- monoclinic Al₅GaAs₂Sb₄ [C2, no. 5]: DFT-LDA (remark: doubtful) volume 26.2 Å³/atom